First-principles data

Pd$_2$Si$_2$Sr [Fddd, no. 70] was studied in r2SCAN, where its average atomic basin volume of strontium from Bader analysis equals 18.6 Å^3, its average atomic basin volume of palladium from Bader analysis equals 21.5 Å^3 and its average atomic basin volume of silicon from Bader analysis equals 18.7 Å^3.
NbPtZr$_2$ [P4/mmm, no. 123] was studied in r2SCAN, where its average atomic basin volume of zirconium from Bader analysis equals 15.0 Å^3, its average atomic basin volume of niobium from Bader analysis equals 20.1 Å^3 and its average atomic basin volume of platinum from Bader analysis equals 25.9 Å^3.
AlSb$_2$Ti$_8$ [C2/m, no. 12] was studied in r2SCAN, where its average atomic basin volume of titanium from Bader analysis equals 14.8 Å^3, its average atomic basin volume of aluminum from Bader analysis equals 21.6 Å^3 and its average atomic basin volume of antimony from Bader analysis equals 29.5 Å^3.
IrRuYZr [P4mm, no. 99] was studied in r2SCAN, where its average atomic basin volume of yttrium from Bader analysis equals 14.0 Å^3, its average atomic basin volume of zirconium from Bader analysis equals 12.8 Å^3, its average atomic basin volume of ruthenium from Bader analysis equals 23.2 Å^3 and its average atomic basin volume of iridium from Bader analysis equals 24.9 Å^3.